Simulation summary

Task: estimate the HSEsol result for a neutral In interstitial in RaIn2P2 (space group P63/mmc) (30-atom cell).
Answer: calculated gap between filled and empty levels 0.000 eV

Q: What does DFT-LDA give for neutral O at an interstitial site (O_i) in SrNiCuSi (space group P-6m2) (calculated in a cell of 32 atoms)?
A: The density of states within about 0.4 eV of the Fermi level is 0.453 states/eV per atom.

Task: estimate the HISS result for Zr3TiPt4Pd8 (space group I4/mmm).
Answer: calculated band gap 0.00 eV

Q: What does PET-OMat-S (machine-learned potential) give for a K-for-Cs substitution (K_Cs) in CsHF (space group C2/m) (1 of 8 replaced)?
A: The substitution energy is 0.02 eV.

Task: estimate the EAM (force field) result for WMo2Co2 (space group I4mm).
Answer: volume 14.2 Å³/atom

Task: estimate the GGA-PBEsol result for a neutral Hg vacancy defect (Vac_Hg) (site 3 of 3) in Cd4Hg3Te7 (space group P1) (28-atom host supercell, chemical potentials taken from the elemental phases).
Answer: defect formation energy 1.74 eV

Task: estimate the r²SCAN+SOC result for the (110) facet of AuBi (space group Fm-3m) (film 18.6 angstroms in thickness).
Answer: density of states within about 0.2 eV of the Fermi level 0.489 states/eV per atom

Task: estimate the BLYP result for the (100) facet of YCuBi2 (space group P4/nmm) (film 6.7 angstroms in thickness).
Answer: work function 3.59 eV